1. thermal ALD of Rh on Rh(111) using sequential pulses of Rh(acac)3, O₃ and H₂, doses: 10 Pa for 2 s then 100 Pa for 10 s then 100 Pa for 10 s, with 5 s purges, acac: acetylacetonate: a mean-field microkinetic model on r2SCAN+rVV10//rev-vdW-DF2 (worse than guessing on published processes) (remark: this model missed its lab check; the model has no sink for the precursor's carbon, so any that stays limits growth; the slab's lower magnetic state isn't used; no growth of Rh; that may be false, as this functional puts deposition too far uphill) net growth per cycle (GPC) of Rh at 100 °C 0.00 atoms/nm²